Q: What does r2SCAN+rVV10 give for the etch step (*N)2SiF2 + HCl(g) → (*N)SiClF2 + *NH (HCl breaking the Si-N back bond; once the site has reacted with 1 HF) on amorphous Si3N4 surface terminated with 4.3 NH2 and 4.3 NH per nm² (at the Si that starts bonded to F at 1.59, F at 1.60, N at 1.71 and N at 1.73 Å, whose 1.71 Å bond breaks, 1.16 nm² cell) (remark: a proton is already shared or passed in the adsorbed state; one patch of a glass that a learned potential made; one site of one small amorphous model; the surface is metastable, as it has a lower form)?
A: The vibrational zero-point correction to ΔE_ads of the unreacted molecule is 0.15 eV.